{"formula": "α-Al2O3", "sg": "R-3c", "case": "C on Al's site next to interstitial H, charge +1, spin 1/2, about C1 symmetry, nucleus: O with 1 C at 1.40 Å and 1 Al at 1.99 Å, 1.4 Å from the atom with the most spin", "xc": "PBEsol on HSE06 geometries", "remark": "this charge is never the stable one", "a_iso(¹⁷O) [MHz]": -14.2, "oxygen-17 anisotropic hyperfine constant b, defined by A∥ = a + 2b [MHz]": -12.3, "¹⁷O NQCC [MHz]": -8.05, "local spin population from Voronoi analysis [electrons]": 0.064}
{"formula": "InGaZnO4", "sg": "P2/m", "case": "(Sn_{Ga}–F_{i}) defect complex, Ga and Zn ordered in rows, charge +1, spin 1/2, about Cs symmetry, nucleus: O with 1 Ga at 1.90 Å and 2 Zn at 1.99 Å, 2.22 Å from the atom with the most spin", "xc": "r²SCAN on HSE06 geometries", "remark": "in a test radical the isotropic part was over 25% off the all-electron value", "a_iso(¹⁷O) [MHz]": -81.8, "oxygen-17 anisotropic hyperfine constant b, defined by A∥ = a + 2b [MHz]": -70.1}
{"formula": "low quartz (SiO2)", "case": "(B_{Si}–P_{Si}) defect complex, charge +1, spin 1/2, about C1 symmetry, nucleus: O with 1 B at 1.47 Å and 1 Si at 1.67 Å, with the most spin", "xc": "r²SCAN on HSE06 geometries", "remark": "in a test radical the isotropic part was over 25% off the all-electron value", "a_iso(¹⁷O) [MHz]": -59.3, "oxygen-17 anisotropic hyperfine constant b, defined by A∥ = a + 2b [MHz]": -70.4}
{"formula": "HfZrO4", "sg": "Pc", "case": "point defect La_{Zr}, polar orthorhombic phase, Hf and Zr in alternate (001) planes, charge +2, spin 3/2, about C1 symmetry, nucleus: O with 2 Hf at 2.08 to 2.09 Å, 1 O at 2.29 Å and 1 La at 2.43 Å, 4.4 Å from the atom with the most spin", "xc": "DD-PBE0 on HSE06 geometries", "remark": "a lower, rearranged state exists; the ground state is unsure; the defect's images may have set the spin's place", "a_iso(¹⁷O) [MHz]": -16.5, "oxygen-17 anisotropic hyperfine constant b, defined by A∥ = a + 2b [MHz]": -19.9, "¹⁷O NQCC [MHz]": -5.86, "local spin population from Voronoi analysis [electrons]": 0.373}